Computed values

HSE06 hybrid DFT predicts that monoclinic Ba4AgSbI2 [P2/m] has a sizes of the largest moments within atomic spheres (Ag) of 0.14 μB and a sizes of the largest moments within atomic spheres (Ba) of 0.12 μB.
r²SCAN+U shifted to the HSE06 gap predicts that TlVCl2F [P4/mmm] has a refractive index at 589 nm (across c) of 2.04 and a refractive index at 589 nm (along c) of 2.00.
r2SCAN meta-GGA predicts that cubic ZrFeNiAl [F-43m] has a reflectance (450 nm) of 44 %, a reflectance (550 nm) of 47 %, a reflectance (633 nm) of 49 % and a reflectance (650 nm) of 50 %.
r2SCAN meta-GGA gives trigonal LaMgZn2Ga2 [P-3m1] an electrons per atom (filled shells, Ga 4s) of 1.4, a band centre from the Fermi level (filled shells, Ga 4s) of -6.49 eV, an electrons per atom (filled shells, Ga 4p) of 3.1 and a band centre from the Fermi level (filled shells, Ga 4p) of -2.39 eV.
r2SCAN meta-GGA predicts that orthorhombic Ca3Ir2Si3 [Pnma] has a states at the Fermi level per eV per atom of its element (Ca 3d) of 0.40, a states at the Fermi level per eV per atom of its element (Ir 5d) of 0.48 and a states at the Fermi level per eV per atom of its element (Si 3p) of 0.53.
r²SCAN+rVV10 gives LaGeBi [Cmcm] an elastic constant (C44) of 40.3 GPa, an elastic constant (C55) of 62.8 GPa and an elastic constant (C66) of 37.1 GPa.
r²SCAN shifted to the HSE06 gap predicts that monoclinic Pb2CdUO6 [P21/c] has a refractive index at 589 nm (nearly perpendicular to the ab plane) of 2.32, a refractive index at 589 nm (along b) of 2.36 and a refractive index at 589 nm (at 7° from a) of 2.40.
r2SCAN meta-GGA predicts that rhombohedral Nb2W3Mo2 [R-3m] has a nearest neighbours (Nb–Mo) of 2.74 Å and a nearest neighbours (W–Mo) of 2.74 Å.
r2SCAN meta-GGA predicts that tetragonal Rb3BeF5 [I4/mcm] has a formation energy of -3.21 eV/atom.
r²SCAN+rVV10 predicts that orthorhombic CaTiSb3 [Pbcm] has a magnetisation of 0.019 T and a spin polarisation at Fermi level of 8 %.
r²SCAN+U predicts that thortveitite-type manganous pyrophosphate has a hole mass (at 27° from the normal to the bc plane) of 7.4 m_e, a hole mass (at 27° from c) of 28 m_e and a hole mass (along b) of 33 m_e.
r2SCAN meta-GGA gives Ca3Ni8Ga [R3m] a magnetisation of 0.084 T and a spin polarisation at Fermi level of -17 %.